## Ag5Al2(110) surface (space group I4/mmm), t_film = 8.7 Å
HSEsol results
density of states within about 0.2 eV of the Fermi level: 0.235 states/eV per atom

## In8Sn (space group I4/mmm)
MS-B86bl results
density of states within about 0.2 eV of the Fermi level: 0.440 states/eV per atom